Computed values

Compound; Space group; Theory; Result
monoclinic C₉H₁₆N₃O₂P; P2₁, no. 4; r²SCAN+rVV10; "mean atoms-in-molecules (AIM) basin volume for C 8.1 Å³; mean atoms-in-molecules (AIM) basin volume for H 6.0 Å³; mean atoms-in-molecules (AIM) basin volume for P 18.1 Å³; mean atoms-in-molecules (AIM) basin volume for O 17.9 Å³; mean atoms-in-molecules (AIM) basin volume for N 10.4 Å³"
orthorhombic TiScP; Pnma, no. 62; DFT (r2SCAN); "mean atoms-in-molecules (AIM) basin volume for Sc 11.5 Å³; mean atoms-in-molecules (AIM) basin volume for Ti 13.9 Å³; mean atoms-in-molecules (AIM) basin volume for P 24.5 Å³"
rhombohedral Mn₄CoO₈; R3̄m, no. 166; r²SCAN+U; "mean atoms-in-molecules (AIM) basin volume for Co 9.0 Å³; mean atoms-in-molecules (AIM) basin volume for Mn 7.8 Å³; mean atoms-in-molecules (AIM) basin volume for O 13.7 Å³"
monoclinic NbZrTe₃; C2/m, no. 12; r²SCAN+rVV10; "mean atoms-in-molecules (AIM) basin volume for Zr 15.2 Å³; mean atoms-in-molecules (AIM) basin volume for Nb 16.3 Å³; mean atoms-in-molecules (AIM) basin volume for Te 30.9 Å³"
LaScAl6; P-6m2; DFT (r2SCAN); "mean atoms-in-molecules (AIM) basin volume for La 22.6 Å³; mean atoms-in-molecules (AIM) basin volume for Sc 13.2 Å³; mean atoms-in-molecules (AIM) basin volume for Al 20.6 Å³"
Sr3Au2Zn; Pnma; DFT (r2SCAN); "mean atoms-in-molecules (AIM) basin volume for Sr 23.0 Å³; mean atoms-in-molecules (AIM) basin volume for Au 43.9 Å³; mean atoms-in-molecules (AIM) basin volume for Zn 25.4 Å³"
hexagonal AlMnEu₃S₇; P6₃, no. 173; DFT (r2SCAN); "mean atoms-in-molecules (AIM) basin volume for Eu 18.7 Å³; mean atoms-in-molecules (AIM) basin volume for Mn 9.7 Å³; mean atoms-in-molecules (AIM) basin volume for Al 4.9 Å³; mean atoms-in-molecules (AIM) basin volume for S 28.5 Å³"
orthorhombic Tl₂Ca₄O₉C; Imm2, no. 44; DFT (r2SCAN); "mean atoms-in-molecules (AIM) basin volume for Tl 15.5 Å³; mean atoms-in-molecules (AIM) basin volume for Ca 11.9 Å³; mean atoms-in-molecules (AIM) basin volume for C 2.4 Å³; mean atoms-in-molecules (AIM) basin volume for O 14.3 Å³"
monoclinic La₂IBr₂; C2/m, no. 12; r²SCAN+rVV10; "mean atoms-in-molecules (AIM) basin volume for La 26.3 Å³; mean atoms-in-molecules (AIM) basin volume for I 46.9 Å³; mean atoms-in-molecules (AIM) basin volume for Br 33.0 Å³"
monoclinic SnGa₂Ba₈; C2/m, no. 12; DFT (r2SCAN); "mean atoms-in-molecules (AIM) basin volume for Ba 38.4 Å³; mean atoms-in-molecules (AIM) basin volume for Ga 56.3 Å³; mean atoms-in-molecules (AIM) basin volume for Sn 67.6 Å³"
trigonal Ru₂ZnO₆; P321, no. 150; DFT (r2SCAN); "mean atoms-in-molecules (AIM) basin volume for Zn 7.9 Å³; mean atoms-in-molecules (AIM) basin volume for Ru 9.9 Å³; mean atoms-in-molecules (AIM) basin volume for O 10.7 Å³"
trigonal Zn₂NaRb₃F₈; P3̄m1, no. 164; DFT (r2SCAN); "mean atoms-in-molecules (AIM) basin volume for Rb 25.5 Å³; mean atoms-in-molecules (AIM) basin volume for Na 7.7 Å³; mean atoms-in-molecules (AIM) basin volume for Zn 11.3 Å³; mean atoms-in-molecules (AIM) basin volume for F 17.0 Å³"
tetragonal AuTl₅Cl₄; I4/m, no. 87; r²SCAN+rVV10; "mean atoms-in-molecules (AIM) basin volume for Tl 29.8 Å³; mean atoms-in-molecules (AIM) basin volume for Au 31.8 Å³; mean atoms-in-molecules (AIM) basin volume for Cl 30.6 Å³"
TiNbC; R-3m; DFT (r2SCAN); "mean atoms-in-molecules (AIM) basin volume for Ti 12.8 Å³; mean atoms-in-molecules (AIM) basin volume for Nb 15.8 Å³; mean atoms-in-molecules (AIM) basin volume for C 12.6 Å³"
tetragonal TiRa₃S₅; I4/mcm, no. 140; r²SCAN+rVV10; "mean atoms-in-molecules (AIM) basin volume for Ra 30.3 Å³; mean atoms-in-molecules (AIM) basin volume for Ti 9.9 Å³; mean atoms-in-molecules (AIM) basin volume for S 32.5 Å³"
La5FeZn2; Pbam; DFT (r2SCAN); "mean atoms-in-molecules (AIM) basin volume for La 27.8 Å³; mean atoms-in-molecules (AIM) basin volume for Fe 28.1 Å³; mean atoms-in-molecules (AIM) basin volume for Zn 30.6 Å³"
orthorhombic In₄LaSr; Imm2, no. 44; DFT (r2SCAN); "mean atoms-in-molecules (AIM) basin volume for Sr 20.9 Å³; mean atoms-in-molecules (AIM) basin volume for La 27.2 Å³; mean atoms-in-molecules (AIM) basin volume for In 31.6 Å³"
tetragonal Sn₄In₃MgSr₂; P4̄m2, no. 115; DFT (r2SCAN); "mean atoms-in-molecules (AIM) basin volume for Sr 23.7 Å³; mean atoms-in-molecules (AIM) basin volume for Mg 9.9 Å³; mean atoms-in-molecules (AIM) basin volume for In 29.0 Å³; mean atoms-in-molecules (AIM) basin volume for Sn 39.6 Å³"
triclinic C₁₄H₆CrO₆S; P1̄, no. 2; r²SCAN+rVV10; "mean atoms-in-molecules (AIM) basin volume for Cr 8.2 Å³; mean atoms-in-molecules (AIM) basin volume for H 6.5 Å³; mean atoms-in-molecules (AIM) basin volume for C 10.3 Å³; mean atoms-in-molecules (AIM) basin volume for O 18.4 Å³; mean atoms-in-molecules (AIM) basin volume for S 27.3 Å³"
tetragonal Zn₄Pd₂Sr; P4₂/mnm, no. 136; DFT (r2SCAN); "mean atoms-in-molecules (AIM) basin volume for Sr 18.0 Å³; mean atoms-in-molecules (AIM) basin volume for Pd 22.3 Å³; mean atoms-in-molecules (AIM) basin volume for Zn 15.2 Å³"
Y2Rh3Al9; Cmcm; DFT (r2SCAN); "mean atoms-in-molecules (AIM) basin volume for Y 15.5 Å³; mean atoms-in-molecules (AIM) basin volume for Rh 34.1 Å³; mean atoms-in-molecules (AIM) basin volume for Al 10.9 Å³"
tetragonal AlGaCuO₄; P4₁22, no. 91; r²SCAN+U; "mean atoms-in-molecules (AIM) basin volume for Cu 8.5 Å³; mean atoms-in-molecules (AIM) basin volume for Ga 8.7 Å³; mean atoms-in-molecules (AIM) basin volume for Al 3.2 Å³; mean atoms-in-molecules (AIM) basin volume for O 12.0 Å³"
orthorhombic In₂Ba₇P₂; Cmmm, no. 65; DFT (r2SCAN); "mean atoms-in-molecules (AIM) basin volume for Ba 36.2 Å³; mean atoms-in-molecules (AIM) basin volume for In 62.9 Å³; mean atoms-in-molecules (AIM) basin volume for P 43.1 Å³"
orthorhombic Pt₅Cr₃; Cmmm, no. 65; DFT (r2SCAN); "mean atoms-in-molecules (AIM) basin volume for Cr 9.9 Å³; mean atoms-in-molecules (AIM) basin volume for Pt 17.4 Å³"
monoclinic Ti₂CsBr₇; P2₁/m, no. 11; r²SCAN+U+rVV10; "mean atoms-in-molecules (AIM) basin volume for Cs 38.4 Å³; mean atoms-in-molecules (AIM) basin volume for Ti 10.4 Å³; mean atoms-in-molecules (AIM) basin volume for Br 35.7 Å³"
Y2NBr3; C2/m; r²SCAN+rVV10; "mean atoms-in-molecules (AIM) basin volume for Y 14.5 Å³; mean atoms-in-molecules (AIM) basin volume for N 18.1 Å³; mean atoms-in-molecules (AIM) basin volume for Br 34.9 Å³"
KAc(CN2)2; I422; DFT (r2SCAN); "mean atoms-in-molecules (AIM) basin volume for K 16.5 Å³; mean atoms-in-molecules (AIM) basin volume for Ac 22.7 Å³; mean atoms-in-molecules (AIM) basin volume for C 6.1 Å³; mean atoms-in-molecules (AIM) basin volume for N 16.4 Å³"
cubic Hf₂C; Fd3̄m, no. 227; DFT (r2SCAN); "mean atoms-in-molecules (AIM) basin volume for Hf 17.5 Å³; mean atoms-in-molecules (AIM) basin volume for C 14.3 Å³"
Ba2BeSb2; Ibam; r²SCAN+rVV10; "mean atoms-in-molecules (AIM) basin volume for Ba 30.5 Å³; mean atoms-in-molecules (AIM) basin volume for Be 4.7 Å³; mean atoms-in-molecules (AIM) basin volume for Sb 51.5 Å³"
trigonal V₃TiGe₂C₂; P3m1, no. 156; DFT (r2SCAN); "mean atoms-in-molecules (AIM) basin volume for Ti 9.1 Å³; mean atoms-in-molecules (AIM) basin volume for V 9.0 Å³; mean atoms-in-molecules (AIM) basin volume for Ge 19.0 Å³; mean atoms-in-molecules (AIM) basin volume for C 11.3 Å³"
Sr2HoSbO6; P21/c; DFT (r2SCAN); "mean atoms-in-molecules (AIM) basin volume for Sr 16.6 Å³; mean atoms-in-molecules (AIM) basin volume for Ho 12.5 Å³; mean atoms-in-molecules (AIM) basin volume for Sb 8.8 Å³; mean atoms-in-molecules (AIM) basin volume for O 14.2 Å³"
monoclinic In₂Ba₂Sb₃; C2/m, no. 12; r²SCAN+rVV10; "mean atoms-in-molecules (AIM) basin volume for Ba 29.9 Å³; mean atoms-in-molecules (AIM) basin volume for In 27.9 Å³; mean atoms-in-molecules (AIM) basin volume for Sb 44.4 Å³"